Simulation summary

Within transition-state theory on optB88-vdW//r2SCAN+rVV10, the reaction O-H* + Ru(PhEt)(Et-chd) → O-Ru(PhEt)(Et-chd·H)* (Ru(PhEt)(Et-chd) = (1-ethyl-1,4-cyclohexadiene)(ethylbenzene)ruthenium) on methylated amorphous SiO2 (a model of SiOCH), with 2.8 Si-CH3 and 1.4 OH per nm² (1.45 nm² cell, gas at 10 Pa) (remark: r2SCAN+rVV10 missed its lab check on sticking probabilities; a lower path may exist; one patch of a glass that a learned potential made; the product can fall back, so it assumes a further step that takes 1 s; the slab may have a lower form; with estimated vibrations) is found to have a log10(net TOF / s⁻¹) at 150 °C, without competing reactions of -7.0, a log10(net TOF / s⁻¹) at 250 °C, without competing reactions of -8.7, a log10(net TOF / s⁻¹) at 350 °C, without competing reactions of -9.9 and a log10(net TOF / s⁻¹) at 450 °C, without competing reactions of -10.8.
The reaction N-H* + Mo(cht)(CO)3 → N-Mo(CO)3(cht·H)* (Mo(cht)(CO)3 = tricarbonyl(cycloheptatriene)molybdenum) on amorphous Si<sub>3</sub>N<sub>4</sub> film surface with NH<sub>2</sub> and NH site densities of 4.3 and 4.3 nm⁻², respectively (1.16 nm² surface unit cell, gas-phase pressure of 10 Pa) was studied in transition-state theory on rev-vdW-DF2//r2SCAN+rVV10 (remark: this method missed its lab check on sticking probabilities; a higher saddle may lie on the way; a lower path may exist; its edge-sharing tetrahedra may be unusually reactive; one patch of a glass that a learned potential made; the product can fall back, so it assumes a further step that takes 1 s; the slab has a lower form; with estimated vibrations), where its log10(net TOF / s⁻¹) at 150 °C, without competing reactions equals -20.2, its log10(net TOF / s⁻¹) at 250 °C, without competing reactions equals -19.2, its log10(net TOF / s⁻¹) at 350 °C, without competing reactions equals -18.5 and its log10(net TOF / s⁻¹) at 450 °C, without competing reactions equals -18.0.